Simulation summary

We ran optB88-vdW//rev-vdW-DF2 on surface Al(C2H5)3 splitting into Al(C2H5)2 and C2H5, all adsorbed, on Al/Rh-terminated RhAl(110) precovered with 5.9 Cl per nm² (simulation cell of 1.01 nm² in the surface plane) (remark: the same calculation in rev-vdW-DF2 missed its lab check on clean surfaces' barriers; the saddle has no imaginary mode on a rigid slab; the layer rearranges into a higher form than its reference, and a lower one may exist; any barrier to entering the layer is left out) and found that its E_TS − E(gas-phase reactant) is -0.88 eV.